First-principles data

r²SCAN run on La4ScZn5 [P4/mmm] finished: on-site magnetic moment m_Sc = 0.08 μ_B
r²SCAN run on BaGe [Cmcm] finished: reflectance at 450 nm = 44 %, reflectance at 550 nm = 40 %, reflectance at 633 nm = 40 %, reflectance at 650 nm = 40 %
r²SCAN run on BaPt3Au2 [P6/mmm] finished: second-order elastic constant C11 = 199 GPa, second-order elastic constant C12 = 94.2 GPa, second-order elastic constant C13 = 103 GPa, second-order elastic constant C33 = 256 GPa, second-order elastic constant C44 = 51.5 GPa
r²SCAN run on SrCaO2 [#166] finished: per-atom electron population of the occupied O(2p) states = 5.4, band center ε_2p − E_VBM of occupied O states = -0.92 eV
r²SCAN run on ZrTiRh2 [P4/mmm] finished: dip position in the reflection spectrum = 460 nm, dip reflectance = 45 %
r²SCAN run on ErPO4 [I41/amd] finished: second-order elastic constant C11 = 304 GPa, second-order elastic constant C12 = 33.4 GPa, second-order elastic constant C13 = 106 GPa, second-order elastic constant C33 = 398 GPa, second-order elastic constant C44 = 84.3 GPa, second-order elastic constant C66 = 21.4 GPa
r2SCAN+rVV10 run on PbAm3I8 [#156] finished: electron effective mass in the ab plane = 0.30 mₑ
r2SCAN with spin–orbit coupling run on Cs2GeB4S9 [C2] finished: hole-band spin splitting = 0.00 meV, spin splitting ΔCB = 0.00 meV
r2SCAN+U run on AuCrF6 [#148] finished: computed min. direct gap = 1.15 eV, bandgap calculated with spin–orbit coupling (SOC) = 1.16 eV
r²SCAN run on Co3Pt [#25] finished: N(EF) = 0.67 per eV per atom
HSE run on CaCuN [#63] finished: computed min. direct gap = 1.47 eV, bandgap calculated with spin–orbit coupling (SOC) = 1.36 eV
r²SCAN run on Ba2PdAuIn4 [#38] finished: shortest Pd–In distance = 2.78 Å, shortest Au–In distance = 2.82 Å, shortest Ba–Pd distance = 3.35 Å, shortest Ba–Au distance = 3.42 Å